Calculated properties

wurtzite GaN in P63mc, Ge on Ga's site next to a vacancy of Ga, charge 0, spin 1, about C1 symmetry, nucleus: Ge with 4 N at 1.79 to 1.91 Å, part of the defect, 5.12 Å from the atom with the most spin by DD-PBE0 on HSE06 geometries -> ⁷³Ge NQCC (eQV_zz/h) 37.0 MHz, atomic spin population (Voronoi partitioning) 0.000 electrons